Computed values

compound & case & method & remark & hydroxylation energy of the stoichiometric interface relative to O2 and H2 at 0 K, uncorrected [eV per OH added] \\
\hline
TiN/o-HfO2/TiN stack in short circuit ((001)-oriented Pca2_1 film, Ti-terminated (111) electrodes) & 8 cation planes thick, rock-salt TiN strained to fit the film, abrupt single-domain model, polarization counted from cubic fluorite, with 1/2 O added and 1/2 H added for each outermost cation at its top interface, polarized away from the top interface & PBEsol with a finer k-mesh on r2SCAN+rVV10 geometries & not checked against measurements; includes any change in the interface's reconstruction & -5.65 \\